Simulation summary

We ran transition-state theory on r2SCAN+rVV10 on the reaction Si-O + HBr → Si-Br + H-O of one molecule with one Si-O bond in methyl-terminated OSG (SiCOH) with Me/Si ≈ 0.67 (Si27C18O45H54 cell) (one site selected for low final-state energy, d(Si–O) = 1.64 Å, ∠Si–O–Si = 134°, attacked Si with 3 O and 1 C neighbors, leaving O with 2 Si) (remark: not checked against measurements; the glass is a bond-switching model; rough, as the saddle's unstable mode wasn't resolved; no tunnelling or back reaction) and found that its log10 prefactor (s⁻¹, incl. ZPE term, 25 °C) is 10.8, its log10 of the reaction rate constant k in s⁻¹ at 400 °C, starting from the molecular precursor state beside the bond is 1.5, its log10(r/s⁻¹) for the per-bond rate r at 400 °C and an equilibrium gas pressure of 1 bar is -4.6, its log10 prefactor (s⁻¹, incl. ZPE term, 400 °C) is 11.4, its log10 of the reaction rate constant k in s⁻¹ at 900 °C, starting from the molecular precursor state beside the bond is 5.9 and its log10(r/s⁻¹) for the per-bond rate r at 900 °C and an equilibrium gas pressure of 1 bar is -0.4.
We ran transition-state theory on r2SCAN+rVV10 on the reaction Si-O + HF → Si-F + H-O of one molecule with one Si-O bond in amorphous SiO2 (at one 1.63 Å bond picked for a low transition state, with the attacked Si bonded to 4 O, and the leaving O to 2 Si at an angle of 125° to the bond) (remark: not checked against measurements; a learned potential made the glass; no tunnelling or back reaction) and found that its log10 prefactor (s⁻¹, incl. ZPE term, 900 °C) is 12.2.